| Formula | Space group | System | Method | Remark | Result | experiment |
|---|---|---|---|---|---|---|
| fluorite-type cobalt disilicide | Fm-3m, No. 225 | +1% biaxial strain in the (110) plane | PBEsol | - | density of states within about 0.2 eV of the Fermi level 0.349 states/eV per atom; mean Fermi velocity 7.351 10⁵ m/s; Drude plasma energy (mean over directions) 6.410 eV; resistivity times mean free path, ρλ (mean over directions) 9.272 10⁻¹⁶ Ω m²; energy relative to the unstrained cell 2.493 meV/atom; mean in-plane stress, positive in tension 3.050 GPa | unstrained CoSi2 (Fm-3m): plasma energy = 5.8 eV (optical) |
| Al5NiY | P4/mmm, No. 123 | - | vdW-DF3-opt2 | - | density of states within about 0.2 eV of the Fermi level 0.336 states/eV per atom | - |
| In3Al2N4As | R3m | -2% biaxial strain in the (10-10) plane | PBEsol | - | density of states within about 0.2 eV of the Fermi level 0.055 states/eV per atom; energy relative to the unstrained cell 8.786 meV/atom; mean in-plane stress, positive in tension -4.419 GPa | - |
| AlNi2Nb | P63/mmc, No. 194 | - | SCAN | - | density of states within about 0.2 eV of the Fermi level 0.555 states/eV per atom | - |
| MoSi3C4 | P3m1, No. 156 | - | MS-PBEl | - | density of states within about 0.2 eV of the Fermi level 0.161 states/eV per atom | - |
| Mo5W | P4/mmm | - | PBEsol | doubtful | density of states within about 0.2 eV of the Fermi level 0.557 states/eV per atom | - |
| InCu2 | Cmcm, No. 63 | - | HSE06 | - | density of states within about 0.2 eV of the Fermi level 0.234 states/eV per atom | - |
| GaZnAl4 | P4/mmm, No. 123 | - | r2SCAN | doubtful | density of states within about 0.2 eV of the Fermi level 0.346 states/eV per atom | - |
| NbTiHfN3 | I4mm, No. 107 | at 4.5 GPa | OFR2 | - | density of states within about 0.2 eV of the Fermi level 0.335 states/eV per atom | - |
| Sc2SbSe | P4/mmm, No. 123 | - | SCAN | - | density of states within about 0.2 eV of the Fermi level 0.446 states/eV per atom; mean Fermi velocity 5.595 10⁵ m/s | - |
| Zn2TaHf | P4/mmm, No. 123 | - | PBEsol | - | density of states within about 0.2 eV of the Fermi level 0.631 states/eV per atom; mean Fermi velocity 4.242 10⁵ m/s; shear modulus (Hill average) 63.16 GPa; Young's modulus (Hill average) 165.3 GPa; elastic constant C11 208.4 GPa; elastic constant C12 118.3 GPa | - |
| Mn2CaAs2 | P-3m1, No. 164 | - | LDA | not the ground state | density of states within about 0.2 eV of the Fermi level 0.681 states/eV per atom; spin polarisation near the Fermi level 3.72 %; largest spin moment on one atom 2.437 μB | - |
| ZnAg2Au | I4/mmm, No. 139 | on the lattice of AuCu2Zn | PBEsol | - | density of states within about 0.2 eV of the Fermi level 0.249 states/eV per atom; mean Fermi velocity 13.08 10⁵ m/s; Drude plasma energy (mean over directions) 9.326 eV; Drude plasma energy (in the basal plane) 9.136 eV; Drude plasma energy (along c) 9.695 eV; resistivity times mean free path, ρλ (mean over directions) 7.600 10⁻¹⁶ Ω m² | - |
| TiSi2Se6 | P-31m | - | LAK | - | density of states within about 0.2 eV of the Fermi level 0.189 states/eV per atom | - |
| Au2SrSi2 | I4/mmm, No. 139 | - | r2SCAN | - | density of states within about 0.2 eV of the Fermi level 0.292 states/eV per atom | - |
| Ru2W2CN | Imm2, No. 44 | - | r2SCAN+SOC | - | density of states within about 0.2 eV of the Fermi level 0.609 states/eV per atom | - |